First-principles data

GeMn6Si3 [R3m] was studied in DFT-r2SCAN, where its near-Fermi-level density of states (DOS, window half-width ≈ 0.4 eV) equals 0.573 states/eV per atom, its spin polarization P close to the Fermi level equals -44.23 %, its largest atomic spin magnetic moment equals 2.729 μB and its E_mix (ref. Mn3Ge2 and Mn3Si2, both R-3m) equals 2.939 meV per atom.
Within DFT-HSE06, D019 Ir3Mo is found to have a near-Fermi-level density of states (DOS, window half-width ≈ 0.4 eV) of 0.477 states/eV per atom.
S substituting for P in SrGe2P2 [R-3m] (1 in 14) was studied in rVV10, where its near-Fermi-level density of states (DOS, window half-width ≈ 0.4 eV) equals 0.190 states/eV per atom.
Within DFT-PBEsol, Bi substituting for Ni in NiSi2 [Fm-3m] (1 in 16) is found to have a near-Fermi-level density of states (DOS, window half-width ≈ 0.4 eV) of 0.375 states/eV per atom.